Calculated properties

amorphous SiBCN containing 8 atomic percent hydrogen (modeled as Si₂₈B₂₄N₅₄C₈H₁₀), reaction B-N + HBr → B-Br + H-N of one molecule with one B-N bond, at one 1.43 Å bond picked as typical, with the attacked B bonded to 2 N and 1 C, and the leaving N to 2 B and 1 Si at angles of 107° and 120° to the bond, with the molecule beside it, before it reacts; r2SCAN+rVV10 (remark: the glass is a bond-switching model); separation between the B under attack and the departing N: 1.43 Å; B(attacked)–Br(molecule) distance: 5.44 Å; Br(molecule)–H(transferred) distance: 1.52 Å; r(leaving N···transferred H): 5.15 Å